Calculated properties

monoclinic RuPd15B8 (Cm, #8) by r²SCAN → calculated band gap 0.00 eV